* KCN [Pmmn]: PBEsol, Reuss's bound, as under hydrostatic pressure bulk elastic modulus 16 GPa; vs measured: KCN (NaCl type, Fm-3m): bulk modulus 14.3 GPa